First-principles data

r²SCAN run on low-density non-crystalline InGaZnO4 (mass density 5.24 g/cm³), O atom (bonded to 1 In, 1 Ga and 1 Zn; 3.06 Å from the defect) at an O vacancy holding one H (charge -1; as H on metal; the missing O was bonded to 2 In and 1 Ga; nearest metals Ga at 1.8 Å, In at 2.2 Å, In at 2.5 Å, Ga at 3.2 Å and In at 3.5 Å) (remark: not checked against measurements; a learned potential made the glass; metals trap two of the electrons, and in HSE06 such forms are almost never as stable as charge +1; includes a lasting rearrangement of the glass; without the cell's charged background, about 0.2 eV higher per unit of positive charge; with the core hole its sign may differ) finished: initial-state O 1s binding-energy shift (relative to its element's mean in the defect-free film) = 0.06 eV, initial-state O 1s binding-energy shift (relative to the same atom without the defect) = 0.19 eV